Calculated properties

compound  system  functional  remark  transition state energy E$_{TS}$ (referenced to the free gas and pristine glass) [eV]
amorphous SiO$_{2}$ network averaging 1/6 OH group per Si atom (model stoichiometry Si$_{36}$O$_{75}$H$_{6}$)  reaction Si-O + CH3OH → Si-OCH3 + H-O of one molecule with one Si-O bond, 3-bond average, typical sites  r2SCAN on r2SCAN+rVV10 geometries  barely checked against measurements; the glass is a bond-switching model; probably about 0.2 eV too low, to judge by coupled cluster on molecules; at some sites it includes a lasting rearrangement of the glass; at some sites a higher saddle may lie on the way  1.92